Computed values

Crystal & Space group & Case & Theory & Remark & Quadrupole coupling eQVzz/h of ⁹³Nb [MHz] \\
\hline
baddeleyite-type hafnium oxide & - & complex of the O self-interstitial and a Nb-for-Hf substitution, charge 0, spin 1/2, about C1 symmetry, nucleus: Nb with 7 O at 1.93 to 2.33 Å, part of the defect, 3.66 Å from the atom with the most spin & PBEsol on HSE06 geometries & not checked against measurements; this charge is never the stable one & -72.6 \\
monoclinic ZrO2 & P21/c & Nb on Zr's site next to a vacancy of O, charge 0, spin 1/2, on the O site with 4 Zr at a mean 2.21 Å, about C1 symmetry, nucleus: Nb with 6 O at 2.04 to 2.26 Å, part of the defect and with the most spin & r2SCAN on HSE06 geometries & not checked against measurements & -82.1 \\